Formula  System  Theory  Remark  ¹⁷O isotropic hyperfine coupling constant [MHz]  ¹⁷O HFC tensor principal value of least magnitude [MHz]  Intermediate-magnitude ¹⁷O A-tensor principal component [MHz]  Largest-magnitude ¹⁷O A-tensor principal component [MHz]
amorphous In-Ga oxide (In:Ga = 1:5)  O atom (neighbours Ga at 1.84 Å (which has 4 O), Ga at 1.86 Å (4 O), In at 2.39 Å (4 O); 4.26 Å from the defect) at an O vacancy holding one H (charge 0; as H on metal; the missing O was bonded to 3 Ga; nearest metals Ga at 1.8 Å, Ga at 1.8 Å, Ga at 2.4 Å, Ga at 3.4 Å and Ga at 3.5 Å)  LAK on r2SCAN geometries  not checked against measurements; a learned potential made the glass; this form is never the stable one in HSE06  -94.0  -84.0  -84.0  -112